First-principles data

r2SCAN+rVV10 predicts that SnBiAs2 (#166) has a field gradient Vzz (Sn) of 0.89 ×10²¹ V/m², a field gradient's asymmetry (Sn) of 0.00, a field gradient Vzz (Bi) of -0.59 ×10²¹ V/m², a field gradient's asymmetry (Bi) of 0.00, a quadrupole coupling size (Bi) of 6.05 MHz and a highest NQR line (Bi) of 1.01 MHz.
DFT-r2SCAN predicts that TaPd12In3 (#123) has a field gradient Vzz (Ta) of -0.84 ×10²¹ V/m², a field gradient's asymmetry (Ta) of 0.00, a quadrupole coupling size (Ta) of 64.5 MHz and a highest NQR line (Ta) of 13.8 MHz.
DFT-r2SCAN predicts that cubic perovskite RbCdF3 has a field gradient Vzz (Rb) of 0.00 ×10²¹ V/m², a field gradient Vzz (Cd) of 0.00 ×10²¹ V/m², a field gradient Vzz (F) of 7.90 ×10²¹ V/m² and a field gradient's asymmetry (F) of 0.00.
r2SCAN+rVV10 gives RbPbCuBr4 (#11) a field gradient Vzz (Rb) of -2.46 ×10²¹ V/m², a field gradient's asymmetry (Rb) of 0.01, a quadrupole coupling size (Rb) of 7.94 MHz, a highest NQR line (Rb) of 3.97 MHz, a field gradient Vzz (Pb) of 14.4 ×10²¹ V/m² and a field gradient's asymmetry (Pb) of 0.83.
r2SCAN+rVV10 predicts that elpasolite Cs2NaLuCl6 (Fm-3m) has a field gradient Vzz (Cs) of 0.00 ×10²¹ V/m², a field gradient Vzz (Na) of 0.00 ×10²¹ V/m², a field gradient Vzz (Lu) of 0.00 ×10²¹ V/m², a field gradient Vzz (Cl) of 4.11 ×10²¹ V/m², a field gradient's asymmetry (Cl) of 0.00 and a quadrupole coupling size (Cl) of 8.12 MHz.
DFT-r2SCAN predicts that BaPd3In (#74) has a field gradient Vzz (Ba) of 0.36 ×10²¹ V/m², a field gradient's asymmetry (Ba) of 0.71, a quadrupole coupling size (Ba) of 2.04 MHz, a highest NQR line (Ba) of 1.10 MHz, a field gradient Vzz (In) of -23.1 ×10²¹ V/m² and a field gradient's asymmetry (In) of 0.00.
r2SCAN+U predicts that monoclinic FePO4 (P21/c) has a field gradient Vzz (Fe) of -1.29 ×10²¹ V/m², a field gradient's asymmetry (Fe) of 0.98, a field gradient Vzz (P) of 1.55 ×10²¹ V/m² and a field gradient's asymmetry (P) of 0.48.
DFT-r2SCAN predicts that Ni5Pt2Ga2 (#12) has a field gradient Vzz (Ga) of -1.61 ×10²¹ V/m², a field gradient's asymmetry (Ga) of 0.23, a quadrupole coupling size (Ga) of 6.64 MHz and a highest NQR line (Ga) of 3.35 MHz.
DFT-r2SCAN predicts that NiRu3Sb8 (#10) has a field gradient Vzz (Ni) of 2.38 ×10²¹ V/m², a field gradient's asymmetry (Ni) of 0.07, a quadrupole coupling size (Ni) of 9.34 MHz and a highest NQR line (Ni) of 4.67 MHz.
DFT-r2SCAN gives BaMg2ZnGa (#107) a field gradient Vzz (Ga) of 2.84 ×10²¹ V/m², a field gradient's asymmetry (Ga) of 0.00, a quadrupole coupling size (Ga) of 11.7 MHz and a highest NQR line (Ga) of 5.86 MHz.
DFT-r2SCAN gives La2RhSi3 (#191) a field gradient Vzz (Rh) of 15.8 ×10²¹ V/m², a field gradient's asymmetry (Rh) of 0.00, a field gradient Vzz (Si) of 1.77 ×10²¹ V/m² and a field gradient's asymmetry (Si) of 0.89.
r2SCAN+U predicts that MnZrNbO6 (P42nm) has a field gradient Vzz (Mn) of -8.13 ×10²¹ V/m², a field gradient's asymmetry (Mn) of 0.30, a quadrupole coupling size (Mn) of 64.9 MHz, a highest NQR line (Mn) of 19.1 MHz, a field gradient Vzz (Zr) of -7.63 ×10²¹ V/m² and a field gradient's asymmetry (Zr) of 0.25.
DFT-r2SCAN gives BaSn(BO3)2 (R-3) a field gradient Vzz (B) of 2.74 ×10²¹ V/m², a field gradient's asymmetry (B) of 0.00, a quadrupole coupling size (B) of 2.69 MHz, a highest NQR line (B) of 1.35 MHz, a field gradient Vzz (O) of 7.90 ×10²¹ V/m² and a field gradient's asymmetry (O) of 0.96.
DFT-r2SCAN predicts that Cr4GaGeN2 (#187) has a field gradient Vzz (Ga) of -12.7 ×10²¹ V/m², a field gradient's asymmetry (Ga) of 0.17, a quadrupole coupling size (Ga) of 52.4 MHz, a highest NQR line (Ga) of 26.3 MHz, a field gradient Vzz (Ge) of -15.7 ×10²¹ V/m² and a field gradient's asymmetry (Ge) of 0.23.
r2SCAN+rVV10 gives C2H6N2O (P212121) a field gradient Vzz (O) of -12.3 ×10²¹ V/m², a field gradient's asymmetry (O) of 0.97, a quadrupole coupling size (O) of 7.59 MHz and a highest NQR line (O) of 2.02 MHz.
r2SCAN+rVV10 gives Mg2In3Bi4 (C2/m) a field gradient Vzz (Mg) of 1.07 ×10²¹ V/m², a field gradient's asymmetry (Mg) of 0.79, a quadrupole coupling size (Mg) of 5.16 MHz and a highest NQR line (Mg) of 1.41 MHz.